Compound & Symmetry & System & Method & Remark & Result \\
\hline
SrInN & P4/nmm & (100) surface, 9.6 Å film & vdW-DF2 & - & work function 2.87 eV \\
InAl3As3Sb & R3m & - & WC & - & calculated band gap 0.47 eV \\
orthorhombic LuFeO3(100) surface & Pnma, No. 62 & film 5.5 angstroms in thickness & DFT-PBEsol & - & density of states within about 0.2 eV of the Fermi level 0.534 states/eV per atom; spin polarisation near the Fermi level -64.91 % \\
W5Mo3 & R32 & - & r2SCAN+SOC & doubtful: it includes the strain energy of another functional's geometry & formation energy 0.10 eV per atom \\
WPt3 & I4/mmm, No. 139 & - & DFT-PBEsol & - & volume 15.0 Å³ per atom \\
Ca6SeTe4S & C2/m, No. 12 & - & DFT-HSE06 & - & energy of mixing from Ca6SeTe5 and Ca6SeS5 in the C2/m structure 27.09 meV/atom \\
Au5Cu2InSn8 & P-1, No. 2 & Cu-site Zn, on 1 of 4 sublattice sites & DFT-r2SCAN & - & density of states within about 0.4 eV of the Fermi level 0.365 states/eV per atom \\
Ru5AuGa6(001) surface & Immm, No. 71 & film 19.1 angstroms in thickness & DFT-PBEsol & - & work function 4.88 eV \\
Pt2Ga2Al & P-3m1, No. 164 & - & r2SCAN+SOC & - & density of states within about 0.4 eV of the Fermi level 0.186 states/eV per atom \\
TiPdSi & Pnma & Ga substituting for Si, 1 in 16 & DFT-HSE06 & - & calculated gap between filled and empty levels 0.000 eV \\
Au8Ag3Al2(010) surface & Cmmm, No. 65 & film 22.4 angstroms in thickness & TM & - & work function 4.32 eV \\
Ga8Te5SeS2 & Pm, No. 6 & - & N12 & - & calculated band gap 0.71 eV \\